Calculated properties

r²SCAN predicts that the N$_{2}$ interstitial in amorphous InGaZnO$_{4}$ with a low mass density of 5.53 g cm⁻³ (at a site beside a void where it rests at charge 0 as an N2 molecule, with N bonded to no metal, and N bonded to no metal, Fermi level at the conduction band minimum, against N2 gas) (remark: a learned potential made the glass; not checked against measurements; without dispersion; one site in one model) has a formation energy (charge 0) of 0.48 eV.

optB88-vdW//rev-vdW-DF2 predicts that CH3CCH2 adsorbed on Si-terminated C54-TiSi2(111) (remark: the same calculation in rev-vdW-DF2 missed its lab check) has a formation energy (against CH4(g) and H2(g)) of 2.28 eV.

rev-vdW-DF2 predicts that Ru(10-11) with adsorbed CCHCHCO (remark: this method missed its lab check) has a formation energy (against CH4(g), H2O(g) and H2(g)) of 3.12 eV.

RPBE//rev-vdW-DF2 predicts that Al(CH3)F adsorbed on Mo(111) (remark: the same calculation in rev-vdW-DF2 missed its lab check; some starts fell apart, so it may be short-lived) has a formation energy (against Al(s), CH4(g), HF(g) and H2(g)) of -2.25 eV.

r2SCAN+rVV10//rev-vdW-DF2 predicts that O adatom on Rh(111) already carrying 9.9 CO species/nm² (1.01 nm² cell) (remark: the same calculation in rev-vdW-DF2 missed its lab check on clean surfaces; the slab's lower magnetic state isn't used) has a formation energy (against H2O(g) and H2(g)) of 0.72 eV and a change in adsorption energy from the clean surface (positive if weaker) of 0.56 eV.

optB88-vdW//rev-vdW-DF2 predicts that CH2 adsorbed on Ir(111) (remark: the same calculation in rev-vdW-DF2 missed its lab check; some starts fell apart, so it may be short-lived) has a formation energy (against CH4(g) and H2(g)) of 0.69 eV.

RPBE//rev-vdW-DF2 predicts that Cu(111) with adsorbed CNH$_{2}$ (remark: the same calculation in rev-vdW-DF2 missed its lab check) has a formation energy (against CH4(g), NH3(g) and H2(g)) of 3.02 eV.

HSE predicts that nitrogen incorporated in place of oxygen in an amorphous oxide of In, Ga and Zn in the atomic ratio 2:2:1 (at an O site originally bonded to Ga at 1.84 Å, Zn at 2.02 Å, In at 2.09 Å, Fermi level at the conduction band minimum, against ½N2 and ½O2) (remark: a learned potential made the glass; not checked against measurements, and a related check on crystals missed; a single hole may be bound too weakly; one site in one model) has a formation energy (charge 0) of 4.56 eV.

DD-PBE0 predicts that fluorine incorporated in place of oxygen in an amorphous oxide of In, Ga and Zn in the atomic ratio 1:3:2 (at an O site originally bonded to Ga at 1.82 Å, Ga at 1.83 Å, Zn at 1.99 Å, Fermi level at the conduction band minimum, against ½F2 and ½O2) (remark: a learned potential made the glass; not checked against measurements; one site in one model; the ion has left its site, so it's more like an interstitial near a neutral vacancy) has a formation energy (charge -1) of 0.10 eV.